DFT results

- ordered Zr₀.₈Ti₀.₂C (space group C2/m), neutral missing C atom (next to 1 Ti and 5 Zr), 30-atom supercell: GGA-PBEsol (remark: doubtful) DOS near EF (about ±0.4 eV) 0.208 states/eV per atom
- Si₂GeO₆ (space group C2): GGA-PBE alloy formation enthalpy from the P3221 parent compounds GeO₂ and SiO₂ 11.64 meV/atom